We ran Boltzmann transport at a constant relaxation time (r2SCAN's bands fitted to HSE06's, with spin-orbit coupling) on trigonal Y2O2(O2) (P-3m1) (temperature: 600, bands: hse06, doping: 21) and found that its Seebeck coefficient with 10²¹ electrons per cm³ at 600 K from the bands alone is -79 μV/K, its conductivity mass with 10²¹ electrons per cm³ at 600 K is 0.87 mₑ, its complexity factor with 10²¹ electrons per cm³ at 600 K is 2.0, its peak power factor with electrons at 600 K for 10 fs is 20.4 μW/(cm K²), its peak power factor with electrons at 600 K for 10 fs along the best axis is 21.0 μW/(cm K²) and its ratio of the best axis's peak power factor with electrons at 600 K to the worst axis's at that doping is 1.1.